Calculated properties

1. Cl + Cd system (two neutral atoms in free space), lowest electronic state found, head-on collision, by centre-of-mass energy: scalar-relativistic CCSD(T) (remark: not checked against measurements) turning-point distance for a collision energy of 1 eV 1.853 Å, turning-point distance for a collision energy of 3 eV 1.753 Å, turning-point distance for a collision energy of 10 eV 1.567 Å, turning-point distance for a collision energy of 30 eV 1.332 Å, turning-point distance for a collision energy of 100 eV 1.043 Å, turning-point distance for a collision energy of 300 eV 0.807 Å
2. N + Ru system (two neutral atoms in free space), lowest electronic state found, head-on collision, by centre-of-mass energy: scalar-relativistic Hartree-Fock (remark: not checked against measurements) turning-point distance for a collision energy of 3000 eV 0.2757 Å